DFT results

With r2SCAN+rVV10, we obtain for scandium-doped wurtzite AlN (41.7% of cation sites) ((0001)-oriented film at -2% biaxial strain, single Al28Sc20N48 special quasirandom structure) (remark: not checked against measurements) a stiffened longitudinal acoustic velocity along c of 8.75 km s⁻¹.
With ωB97M-V//ωB97X-D3(BJ), we obtain for the reaction MoOBr4(g) + e⁻ → MoOBr3(g) + Br⁻(g) (remark: not checked against measurements) an E_th (thermochemical, 0 K) of -2.19 eV.
Calculations on gaseous Fe(cod)(CO)3 (cod: 1,5-cyclooctadiene) with ωB97M-V//PBE0-D3(BJ) yield a spin multiplicity 2S+1 of the electronic ground state of 1.
With ωB97X-D3(BJ), we obtain for gaseous RuFCl3⁻ (quartet, anion of: trichlorofluororuthenium) a lowest spin population on an individual chlorine atom from Hirshfeld analysis of 0.13 and a maximum Hirshfeld atomic spin population for Cl of 0.14.